Task: estimate the ωB97M-V/C-PCM//B3LYP-D4 result for water-induced Si–Ge bond scission in aqueous Si(GeH3)(OH)2-GeH3 (a molecular model of SiGe) (in neat water with 4 additional explicit waters, associative route) (remark: this method missed its lab check).
Answer: Gibbs free energy of the reactant complex relative to the separated reactants at 25 °C 17.3 kJ/mol, ΔG‡(TS1) vs. separated reactants (Si–O formation, 25 °C) 59.5 kJ/mol, ΔG of the first intermediate (adduct) vs. separated reactants at 25 °C 59.0 kJ/mol, G_rel of transition state 2 (H transfer and Si–Ge bond rupture, 25 °C, zero at the isolated reactants) 74.6 kJ/mol, ΔG of the second intermediate vs. separated reactants (bond broken, new group bound to the center, 25 °C) 54.8 kJ/mol and ΔG of the product complex vs. separated reactants (25 °C) -75.5 kJ/mol

Task: estimate the r2SCAN result for the complex formed by an In atom occupying a Cd lattice site and a missing Te atom (In_Cd–v_Te) in CdTe (net charge +1 e) (remark: such values missed their lab check, which had only other elements).
Answer: mean initial-state Te 3d binding energy shift of 3 atoms at 3.8 Å from the defect centre, relative to the pristine crystal 0.07 eV, mean initial-state Cd 3d binding energy shift of 3 atoms at 3.9 Å from the defect centre, relative to the pristine crystal 0.63 eV, mean initial-state Te 3d binding energy shift of 6 atoms at 4.8 Å from the defect centre, relative to the pristine crystal 0.35 eV and mean initial-state Te 3d binding energy shift of 3 atoms at 5.5 Å from the defect centre, relative to the pristine crystal 0.40 eV

Q: What does RPBE ΔSCF on r2SCAN+rVV10 geometries give for an F atom (bonded to Pt of the surface) of the adsorbed product of the step MoF6 → MoF5* + F* on bare Pt(111) (coverage 0.94 per nm²) (remark: its lab check passed, but had no case like this; the program warned about the relaxation's electronic state; the product may have lower forms)?
A: The E_B(F 1s) (E_F = 0, calibrated to one experimental line) is 681.39 eV.

Q: What does r2SCAN give for vacancy-mediated Ga diffusion in cubic TiC in Fm-3m (occupying the C lattice site, associated with a missing C atom)?
A: The QTAIM (Bader) net atomic charge of Ga at the saddle point is -0.33 e, the local magnetic moment on Ga in the transition state is 0 μB, the relaxation volume at the saddle point is 17.8 Å³, the d_min(Ga-C) at the TS is 2.00 angstrom and the d_min(Ga-Ti) at the TS is 2.37 angstrom.

Q: What does r2SCAN+rVV10 give for N2O adsorbed on bare AlN(10-10) (coverage 1.08 per nm², intact) (remark: not checked against measurements)?
A: The binding energy to the surface (negative if bound) is -1.77 eV.

Task: estimate the RPBE ΔSCF on r2SCAN+rVV10 geometries result for a C atom (bonded to 2 H, O and C; one of 4 alike) of intact adsorbed Si(OEt)4 on bare Al(111) (coverage 0.91 per nm²) (remark: not checked against measurements; the hole is probably overscreened in this small cell).
Answer: core-level C 1s binding-energy shift (relative to C bonded to 2 H, O and C in gaseous Si(OEt)4, after adding the adsorbate-free surface's work function) -0.41 eV

Task: estimate the r2SCAN-D4/SMD//B3LYP-D4 result for OH⁻-induced Ge-H bond rupture in the GeH2(SiH3)-H cluster of SiGe, with N(CH3)4⁺, in water (associative mechanism, not the lowest pathway located, 3 additional explicit waters, preformed etchant complex at 1 mol/L) (remark: this method missed its lab check; ωB97M-V's barriers for Ge and SiGe are far above those from measured etch rates).
Answer: effective activation Gibbs energy at 25 °C (maximum rise above the lowest preceding minimum, reactants included) 110.2 kJ/mol

Q: What does r2SCAN+rVV10//rev-vdW-DF2 give for the reaction SiH3N(CH3)2* → SiH2N(CH3)2* + H* on Si-terminated CoSi2(111) precovered with 2.7 Me-amd per nm² (1.49 nm² cell, Me-amd: N,N'-dimethylacetamidinate) (remark: the same calculation in rev-vdW-DF2 missed its lab check on clean surfaces' barriers; an adsorbed state may be short-lived; the layer has a lower arrangement that the search missed)?
A: The activation barrier relative to the adsorbed reactant is 0.62 eV.

Task: estimate the optB88-vdW//rev-vdW-DF2 result for the reaction SiBr3Cl* → SiBr3* + Cl* on Sc/Si-terminated ScSi(010) (axes c < a < b) (remark: not checked against measurements).
Answer: reaction energy at infinite separation of the adsorbed species -1.27 eV

Q: What does PBEsol on r2SCAN geometries give for Mn diffusing interstitially in hexagonal ZrB2 in P6/mmm (remark: not checked against measurements)?
A: The activation energy for migration within the (001) plane is 0.95 eV, the 3D migration barrier is 1.38 eV, the true interstitial energy above the ground-state configuration on a host lattice site is 0.41 eV and the interstitial migration energy E_m along a path that never takes a substitutional site is 0.54 eV.

Q: What does B3LYP-D4/C-PCM give for the aqueous cleavage of the Sn-O bond of Sn(CH3)2(OH)-OSn(OH)2CH3 (a cluster model of a tin-oxo resist) by F⁻ (3 additional explicit waters, etchant concentration 1 mol/L, via initial coordination of the entering group to the metal) (remark: this method missed its lab check; rough, as its top isn't a saddle; the metal has fewer neighbors than in many solids, so may react far more easily than its film; the metal may hold too few waters; ωB97M-V's barriers on metals are below measured ones; forms with a further bridge, which can be much lower, were left out)?
A: The ΔG(lower → upper point) at T = 25 °C using the barrier-determining pair from ωB97M-V is 32.3 kJ/mol.

Task: estimate the r2SCAN molecular dynamics result for one impact of a neutral 5 eV H atom on F-bearing amorphous Al2O3, rearranged (θ = 0°, impact point 0.1 Å from the uppermost Al atom, impact parameter 0.84 Å to an F at +1.3 Å and 0.10 Å to an Al at 0 Å relative to the top, T_s = 0 K, depth positive below the highest host atom, negative above) (remark: one trajectory, not a mean; a learned potential made the glass).
Answer: distance from the projectile to the nearest atom at 12.2 fs 1.36 angstrom, distance from the projectile to the nearest atom at 14.7 fs 1.69 angstrom, distance from the projectile to the nearest atom at 19.2 fs 1.59 angstrom, distance from the projectile to the nearest atom at 23.8 fs 1.32 angstrom, distance from the projectile to the nearest atom at 26.1 fs 1.69 angstrom and distance from the projectile to the nearest atom at 30.5 fs 2.76 angstrom